Simulation summary

| Formula | Symmetry | Case | Theory | Remark | Result |
|---|---|---|---|---|---|
| HfO2:Ti (Pca2₁, Ti on 6.25% of cation sites) | - | film orientation (111), 0% biaxial strain, Hf30Ti2O64 simulation cell, one quasi-random structure | r²SCAN | not checked against measurements | average clamped static dielectric constant 24.0; static dielectric constant perpendicular to the film plane at constant strain 23.7; direction-averaged optical permittivity 4.84; static dielectric tensor component ε11 at fixed strain, with 1 along the long axis a 20.9; low-frequency dielectric constant along [010], clamped cell 26.3; εc at fixed strain (static, polar axis) 24.9 |
| amorphous oxide with a metal composition of In:Ga:Zn = 5:1:6 | - | H atom (neighbours Zn at 1.60 Å (which has 3 O), Zn at 1.71 Å (4 O); nearest O at 2.40 and 2.81 Å) at interstitial H (charge -1; as H on metal; nearest metals Zn at 1.6 Å, Zn at 1.7 Å, In at 2.7 Å, In at 3.4 Å and Ga at 3.6 Å) | r²SCAN | such values missed their lab check, which had only other elements; a learned potential made the glass; usually not the lowest form at this charge; includes a lasting rearrangement of the glass | ²H C_Q 0.050 MHz; electric field gradient asymmetry parameter 0.86 |
| hydroxylated α-cristobalite SiO2(101) (single silanols, 4.9 OH/nm²) | - | band of the O-H stretch of weakly hydrogen-bonded OH bonded to Si (2 modes per cell) at the reacting site before the step O-H* + SiMe3Cl → O-SiMe2Cl* + CH4, cell covering 1.6 square nanometres | rev-vdW-DF2 | - | average length of the stretching bonds 0.981 Å |
| mono-H-terminated Si(100)-(2×1) (one H bonded to each dimer atom) | - | etch step Cl2(g) → Cl (on a further Si) + Cl (on the site's own Si and its neighbour Si), with the surface's Si-Si parted (the first reaction of Cl2 near the Si-H end group's bond of (*Si)2(*SiH)SiH), simulation cell with a 1.18 nm² cross-section parallel to the surface | transition-state theory on HSE06-D3(BJ)//r²SCAN+rVV10 | r2SCAN+rVV10 missed its lab check on barriers; another bond may react more easily | log10 of the reaction rate per free site (s⁻¹) from the gas at 1 Torr and 25 °C -2.5; log10 of the reaction rate per free site (s⁻¹) from the gas at 1 Torr and 250 °C -0.2; log10 of the reaction rate per free site (s⁻¹) from the gas at 1 Torr and 600 °C 1.2; log10 of the first-order rate constant in s⁻¹ for reaction of the adsorbed reactant at 25 °C 2.9; log10 of the first-order rate constant in s⁻¹ for reaction of the adsorbed reactant at 250 °C 7.0; log10 of the first-order rate constant in s⁻¹ for reaction of the adsorbed reactant at 600 °C 9.2 |
| BH2I* → BHI* + H* on Mo(321) | - | - | rev-vdW-DF2 | not checked against measurements | reaction energy for separately adsorbed reactants and products 0.09 eV |
| HCl* dissociation into Cl* and H* on O-covered Ir(111) (5.8 O atoms nm⁻²) | - | 1.03 nm² of surface per periodic cell | harmonic transition-state theory on RPBE//rev-vdW-DF2 | - | log10 of the reverse rate coefficient in s⁻¹ per surface site at 300 °C, for unit coverages of the reacting species 6.7 |
| gaseous VO(NH2)3 | - | name: triamidooxovanadium | binary-encounter-Bethe (BEB) theory on Hartree-Fock orbitals with an ωB97M-V threshold | not checked against measurements; Hartree-Fock's electronic state may differ from DFT's | total ionization cross section at an incident electron energy of 70 eV 11.9 Å²; total ionization cross section at an incident electron energy of 100 eV 12.0 Å²; total ionization cross section at an incident electron energy of 200 eV 10.0 Å²; total ionization cross section at an incident electron energy of 500 eV 6.15 Å²; total ionization cross section at an incident electron energy of 1000 eV 3.80 Å² |
| 2H-MoTe2 | P63/mmc | As on Te's site, with the pure elements as reservoirs | rev-vdW-DF2 with HSE06 band edges | not checked against measurements | formation energy with the Fermi level at midgap 0.51 eV; ground-state defect charge for EF − EV = Eg/2 -1 e |
| bare Pt(111) slab | - | reaction Mo(MeCp)(CO)2(NO) → Mo(MeCp)(CO)(NO)* + CO* (Mo(MeCp)(CO)2(NO) = dicarbonyl(methylcyclopentadienyl)(nitrosyl)molybdenum), 1.07 nm² surface unit cell, gas-phase pressure of 10 Pa | transition-state theory on rev-vdW-DF2//r²SCAN+rVV10 | this method missed its lab check on sticking probabilities; a lower path may exist; its electronic state is in doubt; with estimated vibrations | lg(r_net / s⁻¹) per site, competing pathways excluded, T = 150 °C 4.2; lg(r_net / s⁻¹) per site, competing pathways excluded, T = 250 °C 4.2; lg(r_net / s⁻¹) per site, competing pathways excluded, T = 350 °C 4.1; lg(r_net / s⁻¹) per site, competing pathways excluded, T = 450 °C 4.1 |
| a free-standing (011) film of 8 cation layers cut from polar orthorhombic (Pca21) ZrO2 | - | polar axis c, in-plane lattice relaxed, with areas as cut, with 1 × (OH⁻ added on the positive face and H⁺ added on the negative face) per 38 Å² cell | LDA on r²SCAN+rVV10 geometries | not checked against measurements; rough, as the bare film leaves this phase | total-energy change per pair of compensating surface charges, relative to the bare film, with H2O consumed (negative if favored) 0.197 eV |
| the gas-phase reaction Zr(NMe2)3(NEtMe) → ZrH(NMe2)3 + MeN=CHMe | - | - | transition-state theory on PBE0-D3(BJ) | not checked against measurements; the saddle lies below the separated products | lg(k∞/s⁻¹) at T = 200 °C -5.7; lg(k∞/s⁻¹) at T = 300 °C -2.4; lg(k∞/s⁻¹) at T = 400 °C -0.1 |
| (-111) face of bare monoclinic HfO2 | - | ordered monolayer of the sulfonic acid C8H18O3S (R-SO3H → RSO3* + H*, R = octyl, H* on a surface anion), molecules packed at 2.29 per nm², 1 to a cell | optB88-vdW on rev-vdW-DF2 geometries | this kind of calculation missed its lab check; such changes were mostly too negative | coating-induced work function change Δφ from the vacuum level shift under flat-band conditions -1.35 eV |